Within r2SCAN with HSE06 band edges, F on O's site in Ca2MgWO6 (space group P21/c) (site 4e at 0.26 0.72 0.45) (remark: further charges may be stable) is found to have an E_ZPL (hole capture, initial charge 0) of 3.79 eV, a lattice relaxation energy for hole capture by the 0 charge state of 1.09 eV, a mean phonon energy of the q → q + 1 hole-capture transition with q = 0 of 78 meV, a HR factor S, lower limit (h⁺ capture, charge state 0) of 14.1, a classical NMP hole-capture barrier (initial charge state 0) of 1.67 eV and a peak photon energy emitted if hole capture by the 0 charge state is radiative of 2.70 eV.

Within DFT-r2SCAN, a random solid solution of La3Ir0.25Nb0.75O7 (space group #63) is found to have a heat of formation of -3.40 eV/atom.

Within DFT-r2SCAN, a self-trapped electron polaron in rhombohedral Ba7Zr(BO3)6 (space group #148) is found to have a self-trapping energy E_ST of 1.09 eV, a level depth from the CBM (E_CBM − E) of 2.39 eV and a structural distortion energy ΔE_dist of 1.30 eV.

The (001) face of tetragonal La2AuGaAl6 (space group #99) (outermost layer a half-occupied layer of La, subsurface Ga and, on the other side, outermost layer a half-occupied layer of La, subsurface Al) was studied in DFT-r2SCAN, where its averaged surface energy E_surf equals 1.21 J/m2 and its directionally averaged mean tensile surface stress f equals 0.7 N/m.

Interstitial Al (Al_i) diffusion in monoclinic gallium(III) oxide (Ga2O3) (space group #12) (β-phase, q = +3) was studied in DFT-HSE06, where its migration energy barrier along the [0 0 1] direction equals 0.82 eV.

A F_Te center in rhombohedral indium monotelluride (InTe) (space group #166) was studied in r2SCAN+rVV10 with HSE06 band edges, where its transition level (1+/1−) above E_v equals 0.28 eV and its transition level (1+/1−) below E_c equals 0.68 eV.

The W_Mo-Cl_S complex in 2H-molybdenum disulphide (space group #194) was studied in DFT-r2SCAN, where its donor level (1+/0) above E_v equals 0.71 eV.

A Ge_Zn center in stannite CZGSe (in the growth regime where the defect forms most readily) was studied in r2SCAN with HSE06 band edges (remark: further charges may be stable), where its defect formation energy at mid-gap equals 0.86 eV.